Calculated properties

With r2SCAN+U, we obtain for CaFe₂P₄O₁₄ [P1̄, #2] a √⟨u²⟩ per Cartesian component for Ca at 298 K of 0.118 Å, a √⟨u²⟩ per Cartesian component for Fe at 298 K of 0.074 Å, a √⟨u²⟩ per Cartesian component for P at 298 K of 0.071 Å and a √⟨u²⟩ per Cartesian component for O at 298 K of 0.097 Å.
Calculations on Ba2CaP2 [P21/c] (at 600 K) with r2SCAN+rVV10 yield a lattice thermal conductivity κ_L in the a direction of 0.56 W/(m K), a κ_L along b of 0.66 W/(m K) and a lattice part of the thermal conductivity along c of 0.64 W/(m K).
With DFT-r2SCAN, we obtain for Na3AgS2 [Ibam] (at 300 K) a wavenumber below which modes carry 50% of the heat in a polycrystal with 100 nm grains of 48 cm^-1 and a wavenumber below which modes carry 90% of the heat in a polycrystal with 100 nm grains of 175 cm^-1.
With DFT-r2SCAN, we obtain for LaYV2O8 [I-4m2] (at 600 K) a median mean free path (MFP) of heat-conducting phonons of 13 nm, a median group speed of heat-conducting phonon modes of 3.4 km s⁻¹ and a median τ_ph (heat carriers) of 3.1 ps.
With r2SCAN+rVV10, we obtain for rhombohedral graphite (C) (at a temperature of 300 K) (remark: Its ground state's k-mesh showed a gap that its calculated bands lack, so these runs had an insulator's smearing and k-points, and their numbers may be far off) a median mean free path (MFP) of heat-conducting phonons of 250 nm, a median group speed of heat-conducting phonon modes of 12 km s⁻¹ and a median τ_ph (heat carriers) of 9.8 ps.
With HSE06 + spin-orbit coupling, we obtain for conduction-band electrons in Y₂CF₂ [P3̄m1, #164] a thermopower at 300 K for a doping level of 1e+18 cm⁻³ of -535 μV/K, a thermopower at 300 K for a doping level of 1e+19 cm⁻³ of -339 μV/K, a thermopower at 300 K for a doping level of 1e+20 cm⁻³ of -156 μV/K and a thermopower at 300 K for a doping level of 1e+21 cm⁻³ of -43 μV/K.
Calculations on ZrCuKS₃ [Cmcm, #63] with r2SCAN + spin-orbit coupling (remark: The undoped crystal's own electrons and holes change the coefficient by 10 μV/K or more up to 10¹⁹ per cm³ at 900 K, and the second set's often at heavier doping and lower temperature too. Those values hang on the gap, and on giving electrons and holes the same relaxation time. r2SCAN usually makes a gap too narrow. HSE06 gives these bands a gap of 1.49 eV) yield a carrier concentration n = p in the undoped material at 600 K of 5.4e+16 cm^-3 and a carrier concentration n = p in the undoped material at 900 K of 1.5e+18 cm^-3.
Calculations on C₄H₆O₇Sr [P2₁, #4] with r2SCAN+rVV10 yield a centroid of the Sr-projected phonon DOS of 142 cm^-1, a centroid of the H-projected phonon DOS of 1706 cm^-1, a centroid of the C-projected phonon DOS of 946 cm^-1 and a centroid of the O-projected phonon DOS of 470 cm^-1.
Calculations on VCoO₃ [P1̄, #2] (at a temperature of 300 K) with r2SCAN+U yield a median mean free path (MFP) of heat-conducting phonons of 41 nm, a median group speed of heat-conducting phonon modes of 3.7 km s⁻¹ and a median τ_ph (heat carriers) of 8.8 ps.
With DFT-r2SCAN, we obtain for CoB [Pnma] (at 300 K) a median mean free path (MFP) of heat-conducting phonons of 45 nm, a median group speed of heat-conducting phonon modes of 4.0 km s⁻¹ and a median τ_ph (heat carriers) of 12 ps.
Calculations on MnO2 [P42/m] (at 300 K) with r2SCAN+U yield a median phonon group velocity (heat-carrying modes, κ_max direction) of 3.8 km s⁻¹ and a median phonon scattering time for heat-carrying modes in the direction of best heat conduction of 18 ps.
Calculations on Sb₂S₃ [P1̄, #2] (at a temperature of 300 K) with r2SCAN+rVV10 yield a size of cubic forces relative to harmonic forces in per cent for classical thermal motion of 18, a four-phonon percentage of the total scattering rate of heat-carrying phonons of 12 and a tunnelling contribution as a percentage of thermal conductivity of 16.
Calculations on NiTi₂O₁₀P₂ [P2₁/c, #14] (at a temperature of 300 K) with r2SCAN+U yield a median mean free path (MFP) of heat-conducting phonons of 36 nm, a median group speed of heat-conducting phonon modes of 3.7 km s⁻¹ and a median τ_ph (heat carriers) of 8.8 ps.
With r2SCAN + spin-orbit coupling, we obtain for ZnErAsO [P4/nmm, #129] an intrinsic a-axis conductivity per unit relaxation time (σ_a/τ) at T = 900 K of 0.0030 ×10¹⁸ per Ω m s and a σ_c/τ (undoped, 900 K) of 0.00072 ×10¹⁸ per Ω m s.
With HSE06 + spin-orbit coupling, we obtain for p-type conduction in ordered Hg₀.₅Zn₀.₅S [I4̄2d, #122] a thermopower at 300 K for a doping level of 1e+18 cm⁻³ of 536 μV/K, a thermopower at 300 K for a doping level of 1e+19 cm⁻³ of 344 μV/K, a thermopower at 300 K for a doping level of 1e+20 cm⁻³ of 178 μV/K and a thermopower at 300 K for a doping level of 1e+21 cm⁻³ of 60 μV/K.
Calculations on ErTlSe₂ [R3̄m, #166] with r2SCAN + spin-orbit coupling yield an a-axis Seebeck coefficient α_a (undoped, T = 900 K) of 224 μV/K and an undoped thermopower at 900 K with ∇T along c of 486 μV/K.
With HSE06 + spin-orbit coupling, we obtain for holes in Sr2AgO2F [R-3m] a thermopower at 900 K for a doping level of 1e+18 cm⁻³ of 827 μV/K, a thermopower at 900 K for a doping level of 1e+19 cm⁻³ of 629 μV/K, a thermopower at 900 K for a doping level of 1e+20 cm⁻³ of 430 μV/K and a thermopower at 900 K for a doping level of 1e+21 cm⁻³ of 228 μV/K.
Calculations on BaZrGe2O7 [C2] with DFT-r2SCAN yield a refractive index with the optical electric field at polar angle 25° from the z-axis and azimuthal angle 180° from the x-axis of 1.856, a refractive index for polarisation parallel to the b-axis of 1.876 and a refractive index with the optical electric field at polar angle 65° from the z-axis and azimuthal angle 0° from the x-axis of 1.912.
With r2SCAN+U, we obtain for LaMnO3 [Pnma] (remark: has imaginary modes) a softest phonon mode frequency (negative if unstable) of -121 cm^-1.
Calculations on Cu2As2O7 [C2/m] with DFT-r2SCAN (remark: has imaginary modes) yield a softest phonon mode frequency (negative if unstable) of -101 cm^-1, a max. phonon frequency of 1032 cm^-1 and a highest LO phonon frequency at Γ of 1032 cm^-1.
With DFT-r2SCAN, we obtain for the Ti 2p XPS peak of ecandrewsite (TiZnO₃) (reference: titanium, in space group 194) a core-electron binding energy (CEBE) measured from the VB top of 454.99 eV, a XPS chemical shift of 1.19 eV, an initial-state component of the XPS chemical shift of -0.56 eV and a core-hole screening contribution to the binding energy shift of 1.75 eV.
Calculations on Na8TiAs4 [Fd-3m] (at 300 K) with DFT-r2SCAN yield a wavenumber below which modes carry 50% of the heat in a polycrystal with 100 nm grains of 44 cm^-1 and a wavenumber below which modes carry 90% of the heat in a polycrystal with 100 nm grains of 123 cm^-1.
With HSE06 + spin-orbit coupling, we obtain for conduction-band electrons in ordered AgTe₀.₅S₁.₅ [Cc, #9] a thermopower at 300 K for a doping level of 1e+18 cm⁻³ of -570 μV/K, a thermopower at 300 K for a doping level of 1e+19 cm⁻³ of -373 μV/K, a thermopower at 300 K for a doping level of 1e+20 cm⁻³ of -181 μV/K and a thermopower at 300 K for a doping level of 1e+21 cm⁻³ of -53 μV/K.
Calculations on AlBa₃S₄Cl [Pnma, #62] with DFT-HSE06 yield an ε_inf of 4.25, a refr. index of 2.06, a Δn of 0.036, a R (below E_g) of 0.120 and an optical polarizability of 30.5 Å³ per formula unit.
With r2SCAN+rVV10, we obtain for K2LiIrCl6 [P-3m1] (remark: has imaginary modes; without LO-TO splitting) a top zone-centre optical mode of 354 cm^-1.
Calculations on Na₄P₂S₆ [C2/m, #12] with DFT-r2SCAN yield an rms displacement of Na along the a axis at 298 K of 0.153 Å, a u_rms(Na) along b at 298 K of 0.156 Å, a u_rms of Na along c at 298 K of 0.148 Å, an rms displacement of P along the a axis at 298 K of 0.106 Å, a u_rms(P) along b at 298 K of 0.103 Å and a u_rms of P along c at 298 K of 0.102 Å.
Calculations on electrons in Cs2SiAs2 [Ibam] with r2SCAN + spin-orbit coupling yield a thermopower at 600 K for a doping level of 1e+18 cm⁻³ of -718 μV/K, a thermopower at 600 K for a doping level of 1e+19 cm⁻³ of -520 μV/K, a thermopower at 600 K for a doping level of 1e+20 cm⁻³ of -322 μV/K and a thermopower at 600 K for a doping level of 1e+21 cm⁻³ of -131 μV/K.
Calculations on Nb₂Li₁₆ON₈ [R3̄, #148] (at a temperature of 600 K) with DFT-r2SCAN yield a median mean free path (MFP) of heat-conducting phonons of 10 nm, a median group speed of heat-conducting phonon modes of 5.2 km s⁻¹ and a median τ_ph (heat carriers) of 1.6 ps.
With r2SCAN and r2SCAN+rVV10, we obtain for Tl4GeS4 [Cc] (remark: signs depend on the cell's orientation) an ionic contribution to the clamped EO tensor element r11 of -10.0 pm/V, an ionic contribution to the clamped EO tensor element r42 of -3.07 pm/V, an ionic contribution to the clamped EO tensor element r31 of -2.86 pm/V, an ionic contribution to the clamped EO tensor element r51 of -3.00 pm/V, an ionic contribution to the clamped EO tensor element r33 of 1.70 pm/V and an ionic contribution to the clamped EO tensor element r13 of -2.40 pm/V.
With DFT-r2SCAN, we obtain for Zr₃O₃N₂ [Cmc2₁, #36] an elastic constant C11 of 290 GPa, an elastic constant C12 of 150 GPa, an elastic constant C13 of 120 GPa, an elastic constant C22 of 330 GPa, an elastic constant C23 of 103 GPa and an elastic constant C33 of 294 GPa.
With DFT-r2SCAN, we obtain for SrWN3 [P1] a centroid of the Sr-projected phonon DOS of 134 cm^-1, a centroid of the W-projected phonon DOS of 193 cm^-1 and a centroid of the N-projected phonon DOS of 524 cm^-1.
With DFT-r2SCAN, we obtain for SnMgSr₂O₅ [Cmc2₁, #36] a highest polar LO phonon frequency of 639 cm^-1.